Calculated properties

* single Al interstitial in amorphous sp² BN, charge state +3, E_F at midgap, averaged over the lowest-energy site of each cell: r²SCAN+rVV10 on r²SCAN geometries (remark: not checked against measurements; the glass is a bond-switching model; the glass settled further in some cells; charge or spin leaves the guest in some cells; an electronic state is unsure) incorporation energy with respect to bulk Al 1.44 eV, solution energy relative to a free Al atom -2.29 eV
* O at the Σ5 (210)[001] symmetric tilt grain boundary in bcc W, interstitial, 1.11 solute atoms per nm²: r²SCAN + Landauer transport (remark: this method missed its lab check on pure metals' clean boundaries; may not be converged) solute-induced increase in specific grain boundary resistance 0 fΩ m², AR 1.42 fΩ m², R̄ 54.7 %, areal Landauer conductance 0.3857 ×10¹⁵ S/m²
* 4H-SiC (P63mc), Si on C's site next to interstitial F, 4H polytype, charge 0, spin 1/2, on the hexagonal site of C, about Cs symmetry: HSE06 hybrid DFT (remark: this charge is never the stable one) integrated spin density summed over all C sites 0.29 electrons, integrated spin density summed over all F sites 0.07 electrons, integrated spin density summed over all Si sites 0.64 electrons
* bare (10-10) face of AlN, N atom (bonded to 2 C and Hf) of adsorbed HfCp(NMe2)3 (with a ligand detached from its metal), adsorbed at an areal density of 0.59/nm²: PBEsol ΔSCF on r²SCAN+rVV10 geometries (remark: its lab check passed, but had no case like this; partly dissociated, with a bond stretched by over 18%; at best metastable, as a reacted form is lower) N 1s binding energy shift relative to the substrate peak 1.90 eV
* N-on-O substitutional defect near the amorphous SiO2/amorphous InGaZnO4 heterointerface, at a depth of 3.0 Å in amorphous InGaZnO4 from interface 1, with 1 Ga, 1 In and 2 Zn nearest neighbors: HSE06 hybrid DFT (remark: one site in one model; a metastable level; the glass itself may hold the carrier; includes a wider rearrangement of the stack; not converged with the cell's size; an unsure charge correction; its depth differs with its charge; this method missed its lab check) +3/+2 CTL referenced to the VBM of amorphous InGaZnO4 2.58 eV, depth of the (+3/+2) defect level below the conduction band edge of amorphous InGaZnO4 0.04 eV, +3/+2 CTL referenced to the VBM of amorphous SiO2 2.95 eV, depth of the (+3/+2) defect level below the conduction band edge of amorphous SiO2 4.52 eV
* hydroxylated α-cristobalite SiO2(101) (single silanols, 4.9 OH/nm²), band of the Si-O stretch of OH bonded to Si (the lower in wavenumber of 2 such; one mode per cell) at the reacting site after the step O-SiMe3* + ZrCp(NMe2)3 → O-Zr(C5H5)(NMe2)2* + SiMe3(NMe2) (earlier: SiMe3(NMe2) binds at O-H and loses NMe2 as HNMe2), cell area 1.6 nm²: rev-vdW-DF2 (remark: not checked against measurements; the product may have lower forms) IR band intensity per simulation cell (electric field along the surface normal) 26 km/mol
* near-interface oxygen vacancy in a-Y2O3/a-SiO2, z = 5.6 Å into a-SiO2 (z = 0 at interface 1), bonding neighbors: 2 Si: TASK (remark: one site in one model; one charge is only metastable; includes a wider rearrangement of the stack; the same calculation in HSE06 missed its lab check) +1/0 CTL referenced to the VBM of amorphous Y2O3 -0.02 eV
* clean C54-TiSi2(001), surface Si atom (bonded to 3 Si and 4 Ti, and to Al of the adsorbate; 0.5 Å below the adsorbate-free surface's top heavy atom) beside reacted AlMeCl2 (inserted into a surface bond), adsorbed at an areal density of 0.64/nm²: RPBE ΔSCF on r²SCAN+rVV10 geometries (remark: its lab check passed, but had no case like this; the thin slab distorts; the surface is metastable, as it has a lower form; other products may be lower) Si 2p3/2 core-level binding energy relative to E_F (calibrated against one experimental peak) 99.14 eV, Si 2p3/2 binding energy shift relative to the substrate peak 0.06 eV
* gaseous V(NtBu)I3, name: (tert-butylimido)triiodovanadium: r²SCAN-D4//ωB97X-D3(BJ) (remark: not checked against measurements; includes a large, rough spin-orbit shift; an electronic state is unsure; this method's vertical and adiabatic electronic energies are in an impossible order, so at least one is poor) IE_v 8.31 eV
* hexagonal gallium mononitride (P6_3mc), struck Ga lattice atom, wurtzite lattice, 4 N nearest neighbours, simulation cell of 192 atoms at 0 K, initial velocity at roughly 3° to [11-20] and 33° to the direction towards a bonded neighbour, along a line passing 0.2 Å from the Ga atom 3.2 Å in front: r²SCAN molecular dynamics peak kinetic energy of any non-PKA atom (35.7 eV recoil) 12.7 eV, peak kinetic energy of any non-PKA atom (42.8 eV recoil) 16.6 eV, peak kinetic energy of any non-PKA atom (51.4 eV recoil) 21.3 eV, peak kinetic energy of any non-PKA atom (61.6 eV recoil) 27.3 eV
* regular O atom (as a self-trapping site) near the interface of amorphous Al2O3 on amorphous InGaZn4O7, z = 1.8 Å into a-Al2O3 (z = 0 at interface 1), bonding neighbors: 2 Al: TASK (remark: one site in one model; shallow levels aren't counted) charge state stable throughout the band gap of amorphous InGaZn4O7 0.00 e
* monoclinic HfO2(001) between Ti3AlC(001) electrodes, Si on Ti's site (in the electrode's outer plane; nearest its centre are Si at 0.0 Å, C at 2.0 Å and Ti at 2.7 Å) in a stack: PBEsol on r²SCAN geometries (remark: atoms' shifts narrowly missed their lab check; one small model of the interface; atoms move off their sites; the stack's own moments are left out) defect-induced initial-state Ti 2p binding-energy shift averaged over 2 atoms 2.9 Å from the defect center 0.06 eV, initial-state Al 2p binding energy shift due to the defect, for a single atom 2.9 Å from the defect centre 0.19 eV, initial-state O 1s binding energy shift due to the defect, for a single atom 3.1 Å from the defect centre -0.01 eV, initial-state Hf 4f binding energy shift due to the defect, for a single atom 3.2 Å from the defect centre 0.08 eV, initial-state O 1s binding energy shift due to the defect, for a single atom 3.4 Å from the defect centre 0.21 eV, initial-state Hf 4f binding energy shift due to the defect, for a single atom 3.5 Å from the defect centre 0.09 eV
* OH-covered monoclinic HfO2(-111) (2.3 terminal OH nm⁻², 2.3 bridging OH nm⁻²), band of the symmetric C-H stretch of CH2 bonded to C and Si (one mode per cell) at the reacting site after the step O-H* + Si(nPr)Cl3 → O-Si(nPr)Cl2* + HCl, cell area 1.3 nm²: rev-vdW-DF2 (remark: such values missed their lab check in r2SCAN+rVV10; the product may have lower forms) harmonic frequency 2917 cm^-1
* germanium, hydrogen–aluminum defect pair (H_{i}–Al_{Ge}), at the measured lattice, charge 0, Cs symmetry, local vibrational mode: the 2nd highest of 5, a bend or wag of H across its bonds to Ge and Al: r2SCAN meta-GGA (remark: the cell may be too small; less sure, as it changed much with one k-point) H→D isotope shift of the defect's harmonic vibrational frequency -155.6 cm^-1, ratio of harmonic wavenumbers before and after replacing the H atom in the defect with deuterium 1.312
* gaseous Ge(NMe2)4, name: tetrakis(dimethylamino)germane: binary-encounter-Bethe (BEB) theory on G0W0 levels//ωB97X-D3(BJ) (remark: not checked against measurements) Maxwellian electron-impact ionization rate coefficient at T_e = 2 eV 1.4e-15 m³/s, Maxwellian electron-impact ionization rate coefficient at T_e = 3 eV 9.4e-15 m³/s, Maxwellian electron-impact ionization rate coefficient at T_e = 5 eV 5.5e-14 m³/s, Maxwellian electron-impact ionization rate coefficient at T_e = 10 eV 2.7e-13 m³/s
* gaseous In(OMe), name: methoxoindium: G0W0@ωB97X-D3(BJ)//ωB97X-D3(BJ) binding energy of occupied level 1 counted down from the HOMO, degenerate levels counted once 8.9 eV